Simulation summary

| crystal | case | theory | remark | energy barrier measured from the isolated adsorbed reactants [eV] |
|---|---|---|---|---|
| reaction IrCp(CO)2* + O* → Ir(CO)2* + cyclo[CH(O)CHCHCHCH]* on Ir(111) precovered with 7.4 O per nm² | 1.61 nm² of surface per periodic cell | r2SCAN+rVV10//rev-vdW-DF2 | the same calculation in rev-vdW-DF2 missed its lab check on clean surfaces' barriers; the barrier may be far too high, as the path may not begin at the reactant's lowest pose; the barrier may be too low, as DFT didn't follow the whole path; a lower path may have been missed; DFT didn't follow the whole path | 2.79 |